Simulation summary

Calculations on KVAsI6 [P312] with r²SCAN+U+rVV10 yield a sizes of spin moments (with spin-orbit coupling, V) of 2.66 μB.